DFT results

crystal, symmetry, case, method, remark, result, experimental value
Rh₁₇Nb₃, #166, -, DFT (PBE), -, volume per atom 14.5 Å^3/atom, -
ReMo₃Zr₂, #166, -, DFT (PBE), -, magnetic moment 0.00 μB per atom, -
3R-GaCuO₂, -, (011̄2) surface plane, r²SCAN+rVV10, -, ionisation potential from a semi-local functional 5.10 eV; electron affinity at the semilocal level 3.79 eV, -
sample of CuI grown at 150 °C (anion share 0) with 10^18 Li and 10^19.5 Ag dopant atoms per cubic centimeter, -, -, VASP (PBEsol with hybrid band edges), -, log₁₀ of the valence-band hole concentration in cm⁻³ 17.12; acceptor ionization energy E_A 0.150 eV; log10 of the number of compensating elementary charges per cm³ 16.77; log10 of the solid solubility limit in atoms/cm³ 21.03; μ − μ_sat -0.129 eV, -
Cu₂SmSi₂, #139, Hᵢ center, DFT (PBEsol), 4f moments left out, single-atom hydrogen binding energy in the host -0.57 eV; relaxation volume of one H interstitial 2.5 Å³; Δμ_tot of the cell upon incorporation of a single H atom 0.00 Bohr magnetons, -
Ag₃KS₂, #12, -, DFT (r2SCAN), -, formation energy -0.49 eV per atom, -
IrCs₃F₆, #12, -, DFT (r2SCAN), -, volume per atom 21.6 Å^3/atom, -
RbAs₄O₆Br, #191, -, vdW-DF3-opt2, -, density 4.23 g/cm3; formation energy with respect to competing phases -40 meV/atom, -
"GaP (dopant: Zn, doping density: 10^19.3/cm³, growth: 1000 °C at anion share 0.48)", -, -, VASP (PBEsol with hybrid band edges), -, log₁₀ of the valence-band hole concentration in cm⁻³ 19.24; acceptor ionization energy E_A 0.0451 eV; μ − μ_sat -0.196 eV, -
Li2BaI4, P4/nbm, -, r²SCAN+rVV10, -, magnetic moment 0.00 μB per atom, -
MgF2, P-31m, (2-1-12) surface, DFT (r2SCAN), -, γ_surf 0.79 J/m^2, -
TaNaTe₂, #194, -, hybrid DFT (HSE06), -, calculated VBM–CBM gap 0.83 eV, -
AcMgSi, P4/nmm, -, DFT (r2SCAN), -, maximum on-site magnetic moment 0.23 Bohr magnetons; net magnetization 0.11 T; abs(P(E_F)) 8 %; magnetic energy difference ΔE = E_other − E_FM (lowest-energy other order) 13 meV per magnetic atom, -
2H-C drift layer with a thickness of 10 µm and a doping concentration of 1×10¹⁶ cm⁻³, -, -, VASP (PBE), an upper limit, log₁₀ of the tunnelling current density J_t at the breakdown voltage -20 A/cm², -
"4H-SiC sample with 10^18.6 aluminum impurity atoms per cubic centimeter, grown at an anion share of 1 and a temperature of 1600 °C", -, -, VASP (PBEsol), "in holes, at the solubility limit", log10 of the maximum achievable doping in cm⁻³ 19.63, -
W₂NaCs₃O₈, #31, -, DFT (r2SCAN), -, calculated minimum vertical gap between the valence and conduction bands 5.49 eV, -
3R-AlCuO₂, -, -, hybrid DFT (HSE06), -, calculated minimum vertical gap between the valence and conduction bands 3.97 eV, -
SnRu₂Er₂, #65, -, DFT (r2SCAN), 4f moments left out; the magnetic order is undecided, maximum on-site magnetic moment 0.33 Bohr magnetons; net magnetization 0.00 T; abs(P(E_F)) 0.0 %; magnetic energy difference ΔE = E_other − E_FM (lowest-energy other order) -3 meV per magnetic atom, -
Th₂CN, #166, -, DFT (r2SCAN), -, volume per atom 18.4 Å^3/atom, -
GdBi2AuO6, P2/m, neutral O vacancy, DFT (r2SCAN), -, ΔM_tot per vacancy 0.00 Bohr magnetons, -
OsTcHf₂, #225, -, DFT (r2SCAN), -, volume per atom 17.1 Å^3/atom, -
InMg₂AgTe₄, #31, -, hybrid DFT (HSE06), -, calculated minimum vertical gap between the valence and conduction bands 2.02 eV, -
ordered K₀.₂Na₀.₈Cl, #166, -, DFT (r2SCAN), -, hole polaron level above the VBM 3.02 eV; STH binding energy 1.03 eV, -
RbSiHSe, C2/m, -, r²SCAN+rVV10, -, magnetic moment 0.00 μB per atom, -
YOF, #215, -, DFT (r2SCAN), -, magnetic moment 0.00 μB per atom, -
"TiN-gated HfO₂/SiO₂ stack (t_HfO₂ = 2.57 nm, t_SiO₂ = 0.4 nm, Al ×2 and Zr ×1 in cap plane, V_O ×3 in O plane, vacancy ×4 in contact plane)", -, -, Tsu-Esaki tunnelling with the PBEsol/HSE06 barrier and PBEsol band mass, -, common logarithm of the gate leakage current per unit area -13.2 A/cm², -
In₂Ir₅MgB₂, #127, -, DFT (r2SCAN), -, calculated VBM–CBM gap 0.00 eV, -
CdY₂Se₄, #13, (010) surface plane, r²SCAN+rVV10, -, γ_surf 0.29 J/m^2, -
Sc₂AgKS₄, #160, -, DFT (r2SCAN), -, density 3.45 g/cm3; E_coh per atom 4.67 eV per atom, -
fluorite-type PbO₂, -, -, r²SCAN+rVV10, -, formation energy -0.93 eV per atom, "PbO2 (tetragonal, P42/mnm): formation enthalpy -276.6 kJ/mol, or -0.9556 eV/atom (293 K)"
"Si: silicon with 1 C, 1 F and 1 H added, and 3 Si removed, in charge state −1, structure 117fd5", -, -, our DFT code (PBEsol), -, energy change from the start -2.73 eV, -
BiOBr₂, #139, (105) surface plane, r²SCAN+rVV10, -, γ_surf 0.34 J/m^2, -